First-principles data

We ran r²SCAN on (10-11) cleavage of lithium tantalate (R3c, no. 161) (LiNbO3 structure type, corrugated cleavage plane, 0.60 Å interlock, both surfaces O-terminated) (remark: not checked against measurements; may depend on the slab's thickness; the slab may have begun to change phase, so it may depend on the thickness) and found that its relaxed W_sep (1×1 cell, total for the two surfaces) is 3.09 J/m^2.

We ran RPBE + transition-state theory with a kT/h prefactor on a C dangling bond (backed by three Si) near the interface of SiO2 on the polar faces of 4H-SiC (model 3) (0.7 Å into the 4H-SiC from interface 2, the C face, (000-1), of 4H-SiC against SiO2, total charge 0, reaction: C-H → bare C + H in a nearby bond) (remark: one path at one site in one model; the bonds that change differ from those named; the same calculation in HSE06 missed its lab check) and found that its log10(k_forward [s⁻¹]), ZPE included, at 125 °C is -29.6 and its log10(k_forward [s⁻¹]), ZPE included, at 400 °C is -12.0.